Simulation summary

1. Rb2Cu2ScS4 (space group C2/m): r2SCAN Cu 3d contribution to N(EF) in states per eV per Cu atom 0.58, Sc 3d contribution to N(EF) in states per eV per Sc atom 0.053, S 3p contribution to N(EF) in states per eV per S atom 0.41
2. NbMnRuAl (space group F-43m): r2SCAN Nb 4d contribution to N(EF) in states per eV per Nb atom 0.44, Mn 3d contribution to N(EF) in states per eV per Mn atom 0.72, Ru 4d contribution to N(EF) in states per eV per Ru atom 0.41, Al 3p contribution to N(EF) in states per eV per Al atom 0.16
3. La3InO3 (space group C2/m): r2SCAN La 5d contribution to N(EF) in states per eV per La atom 0.14, La 4f contribution to N(EF) in states per eV per La atom 0.031, In 5s contribution to N(EF) in states per eV per In atom 0.013, In 5p contribution to N(EF) in states per eV per In atom 0.47, O 2p contribution to N(EF) in states per eV per O atom 0.024
4. Sc4C2Se (space group Cmcm): r2SCAN Sc 3d contribution to N(EF) in states per eV per Sc atom 0.56, C 2p contribution to N(EF) in states per eV per C atom 0.053, Se 4p contribution to N(EF) in states per eV per Se atom 0.017